Calculated properties

According to Boltzmann equation in r2SCAN+rVV10, hexagonal GeSb2Te4 [R-3m, rhombohedral] (temperature: 300) has a mean relative spectral width of the phonon modes at 300 K from Boltzmann transport theory at the r²SCAN level of 8.20 %.